First-principles data

Calculations on Pt incorporated on the Al sublattice in AlN (charge +2, spin 1/2, about Cs symmetry, nucleus: Al with 4 N at 1.86 to 1.95 Å, 3.23 Å from the atom with the most spin, mean of 2 alike) with r2SCAN on HSE06 geometries (remark: the isotropic part lacks core polarization) yield a ²⁷Al isotropic hyperfine coupling constant of 15.2 MHz and a ²⁷Al dipolar hyperfine coupling b (A∥ = a_iso + 2b) of 1.68 MHz.